Computed values

compound & symmetry & system & method & remark & mean electron effective mass [m_e] & measured \\
\hline
2H-WSSe & P6$_{3}$mc, No. 186 & 2D sheet, layer count 3 & PBE+D3(BJ) & - & 0.61 & - \\
PtS2 & P-3m1 & sheet, 4 layers & SCAN & - & 0.38 & - \\
Sn$_{2}$S$_{3}$Se & C2/m, No. 12 & 2D sheet, layer count 2 & r2SCAN+D3(BJ) & doubtful & 0.37 & - \\
Al$_{2}$Ga$_{2}$InYN$_{6}$ & P1, No. 1 & - & PBEsol & - & 0.23 & - \\
lead hafnium titanium oxide (Pb$_{2}$HfTiO$_{6}$) & I4/m, No. 87 & - & r²SCAN & doubtful & 0.92 & - \\
titanium vanadium oxide (Ti$_{3}$VO$_{8}$) & Cm, No. 8 & - & r²SCAN & doubtful & 5.16 & - \\
bismuth telluride (Bi$_{2}$Te$_{3}$) & R-3m, No. 166 & - & PBE+D3(BJ) & doubtful: the gap is so narrow that the bands may be inverted & 0.08 & electron mass = 0.58 m_e (tetradymite, density-of-states) \\
Li2Nb2N3F3 & C2 & - & PBEsol & - & 1.47 & - \\
SnZrSrBaO$_{6}$ & Pmmm, No. 47 & - & mBJ & - & 0.40 & - \\
Ga5P2As3 & Cm & - & revPBE & - & 0.07 & - \\
BiBr3 & P-31m & - & rSCAN & - & 0.52 & - \\
BiSbSeTe$_{2}$ & R3m, No. 160 & 2D sheet, 1-layer slab & optB88-vdW & - & 0.11 & - \\
Ge$_{2}$BiSbTe$_{5}$ & Cm, No. 8 & - & GLLB-SC & - & 0.13 & - \\
magnesium zinc tin oxide (MgZnSn$_{2}$O$_{6}$) & R3, No. 146 & - & mBJ & - & 0.34 & - \\
KNaSbNbO$_{6}$ & F-43m, No. 216 & - & RPBE & - & 0.33 & - \\
scandium indium nitride (Sc$_{5}$InN$_{6}$) & C2/m, No. 12 & - & PBEsol & - & 0.31 & - \\
yttrium indium gallium nitride (YIn$_{2}$Ga$_{3}$N$_{6}$) & P31m, No. 157 & - & PBEsol & - & 0.15 & - \\
Bi1 Ge1 Sb1 Te4 & R3m, rhombohedral & - & r2SCAN+rVV10 & - & 0.11 & - \\
AlIn$_{2}$PSb$_{2}$ & Cm, No. 8 & - & PBEsol & doubtful: the gap is so narrow that the bands may be inverted & 0.04 & - \\
orthorhombic germanium monosulfide & - & 2D sheet, 1-layer slab & LDA & - & 0.26 & - \\
GeCSi2O8 & C2 & - & PBEsol & - & 0.73 & - \\
2H-SnS2 & P-3m1 & sheet, 2 layers & revPBE+D3(BJ) & doubtful: differences from other cells or methods may come from unequal k-meshes, smearings or other settings & 0.40 & - \\
Al$_{4}$BSb$_{3}$As$_{2}$ & Cm, No. 8 & - & PBEsol & doubtful & 0.23 & - \\
indium aluminum gallium sulfide (In$_{2}$AlGaS$_{6}$) & P1, No. 1 & - & PBEsol & - & 0.24 & - \\
Na$_{4}$SiGeS$_{4}$O$_{2}$ & Cm, No. 8 & - & PBEsol+D3(BJ) & - & 0.42 & - \\
zinc indium aluminum sulfide (ZnInAlS$_{4}$) & R3m, No. 160 & - & PBE & - & 0.16 & - \\
Be2Zn3Se2Te3 & Cm & - & GLLB-SC & - & 0.16 & - \\
Y2ScAlO6 & R-3 & - & PBE & - & 0.87 & - \\
GeSiO4 & Pmmm & - & LAK & - & 0.35 & - \\
cubic cesium lead bromide & - & - & PBE & - & 0.23 & - \\
gallium scandium aluminum oxide (GaScAl$_{2}$O$_{6}$) & P2$_{1}$/c, No. 14 & - & PBE & - & 0.38 & - \\
NbTaTl$_{6}$S$_{4}$Se$_{4}$ & Cmm2, No. 35 & - & PBE & doubtful & 1.02 & - \\